crystal & symmetry & case & method & result \\
\hline
Ir2Co2NiAl5 intermetallic & P2/m, #10 & (110) face, slab thickness = 5.3 Å & PBEsol+DMFT & largest lasting moment of a d shell in the paramagnet 0.537 μB; largest instantaneous moment of a d shell 1.436 μB; mass enhancement of the quasiparticles 1.495 \\
Ru3CoNi2Al6 intermetallic & I4/mmm, #139 & neutral missing nickel atom, calculated in a cell of 24 atoms & GGA-PBEsol & density of states within about 0.4 eV of the Fermi level 0.305 states/eV per atom \\